According to r2SCAN meta-GGA, Rh$_{4}$La$_{3}$Sb$_{4}$ (Immm) has a shortest Rh–Sb distance of 2.56 Å and a shortest La–Sb distance of 3.31 Å.
At the r2SCAN meta-GGA level, ZrHfMg (I4mm) shows a λ$_{dip}$ (reflectance) of 460 nm and a dip reflectivity R$_{dip}$ of 54 %.
According to r2SCAN meta-GGA, Zn$_{2}$EuBaO$_{2}$Se$_{2}$ (P3m1) has a calculated band gap of 0.00 eV.
At the r2SCAN+U+rVV10 level, NaAgMn2Br6 (R3) shows an E$_{form}$ of -1.16 eV per atom.
At the r2SCAN meta-GGA level, Mn$_{3}$Nb$_{2}$Zr (P4/mmm) shows a shortest Nb–Mn distance of 2.66 Å and a shortest Zr–Mn distance of 2.98 Å.
At the r2SCAN meta-GGA level, Zn$_{11}$PdSc (C2/m) shows an interband imaginary permittivity ε″ at 0.5 eV of 108, an interband imaginary permittivity ε″ at 0.75 eV of 61, an interband imaginary permittivity ε″ at 1 eV of 41, an interband imaginary permittivity ε″ at 1.25 eV of 30, an interband imaginary permittivity ε″ at 1.5 eV of 24 and an interband imaginary permittivity ε″ at 2 eV of 19.
At the r2SCAN meta-GGA level, Ni$_{14}$TiSi (P4/mmm) shows a mean atoms-in-molecules (AIM) charge on Ti of 1.42 e, a mean atoms-in-molecules (AIM) charge on Ni of -0.13 e and a mean atoms-in-molecules (AIM) charge on Si of 0.40 e.
At the r2SCAN meta-GGA level, La2CoNiGe4 (Amm2) shows a volume of 19.4 A^3/atom.
According to r2SCAN meta-GGA, Ir$_{3}$MoTi$_{4}$ (I4/mmm) has a compression modulus of 231 GPa.
According to r2SCAN meta-GGA, HfZrAuN (Cmcm) has a Drude plasma energy ħΩ_p of 3.37 eV, a root-mean-square Fermi velocity of 5.00 ×10⁵ m/s, an electrical resistivity times electron MFP of 23.0 ×10⁻¹⁶ Ω m², a minimum unscreened plasma frequency of 2.65 eV, a ħω_p (max) of 4.09 eV and a best-axis ρλ of 16.7 ×10⁻¹⁶ Ω m².
At the r2SCAN meta-GGA level, BaNiPuS3 (Cmcm) shows a DOS at the Fermi level of 0.45 per eV per atom.
According to r2SCAN meta-GGA, Mn$_{2}$Na$_{3}$SbS$_{6}$ (C2/m) has a volume of 20.0 A^3/atom.
At the r2SCAN meta-GGA level, Co8PdS8 (Fm-3m) (remark: With all its spins parallel, the crystal lies 3.9 meV per spin above this order in r2SCAN, which is far less than in the model. So its spins don't follow the model, and none of these values can be relied on) shows a ⟨μ$_{spin}$(Co)⟩ including induced moments of 0.46 μ_B.
According to r2SCAN+rVV10, rock-salt HgTe (Fm-3m) has a Hg 5d orbital occupancy per atom of 9.9, a mean energy of the filled mercury 5d states measured from the Fermi level of -7.04 eV, a Te 5s orbital occupancy per atom of 2.0, a mean energy of the filled tellurium 5s states measured from the Fermi level of -11.27 eV, a Te 5p orbital occupancy per atom of 4.7 and a mean energy of the filled tellurium 5p states measured from the Fermi level of -2.58 eV.
At the r2SCAN meta-GGA level, WBeZn$_{2}$N$_{4}$ (Pmn2$_{1}$) shows an energy separation between the two highest valence bands of 0.00 eV.
According to r2SCAN meta-GGA, Zn$_{9}$Pd$_{2}$Ba$_{3}$ (Immm) has an unscreened intraband plasma energy of 3.70 eV, a minimum unscreened ħω_p over polarizations of 3.08 eV, a first (lowest) plasmon energy of 10.48 eV, a quasi-static Q$_{LSPR}$ (−ε$_{1}$/ε$_{2}$) at 633 nm of 0.63, a solar absorptance of an opaque sample of 34 % and a fraction of daylight transmitted by a 10-nm-thick film of 32 %.
According to r2SCAN+rVV10, Zn4MnTe4Se (I-4) has a Te 5p orbital occupancy per atom of 5.0, a tellurium 5p band centre (filled states only, valence band top at zero) of -2.33 eV, a Se 4p orbital occupancy per atom of 5.1 and a selenium 4p band centre (filled states only, valence band top at zero) of -2.99 eV.
At the r2SCAN meta-GGA level, ZnAg$_{4}$Ca$_{5}$ (P4/mmm) shows an interband imaginary permittivity ε″ at 3 eV of 4.7 and an interband imaginary permittivity ε″ at 5 eV of 2.9.
According to r2SCAN meta-GGA, Sn$_{7}$Fe$_{5}$ (I4mm) has an electronic density of states N(E$_{F}$) with SO coupling of 0.51 per eV per atom.
At the r2SCAN meta-GGA level, HgCaSi (Cmcm) shows a mean ε2 over 800–2500 nm (interband only, no Drude term) of 14.
At the r2SCAN+rVV10 level, Rb2KNa3Br6 (C2/m) shows a mean atoms-in-molecules (AIM) charge on Rb of 0.82 e, a mean atoms-in-molecules (AIM) charge on K of 0.83 e, a mean atoms-in-molecules (AIM) charge on Na of 0.88 e and a mean atoms-in-molecules (AIM) charge on Br of -0.85 e.
At the r2SCAN+U level, Mn$_{5}$SnP$_{6}$O$_{24}$ (P1) shows a volume of 12.3 A^3/atom.
At the r2SCAN meta-GGA level, Ga$_{2}$AgLa$_{2}$ (C2/m) shows a volume of 25.6 A^3/atom.
According to r2SCAN+U+rVV10, Rb3CuHg2Cl9 (C2/m) has a mean atoms-in-molecules (AIM) charge on Rb of 0.88 e, a mean atoms-in-molecules (AIM) charge on Cu of 1.01 e, a mean atoms-in-molecules (AIM) charge on Hg of 0.95 e and a mean atoms-in-molecules (AIM) charge on Cl of -0.62 e.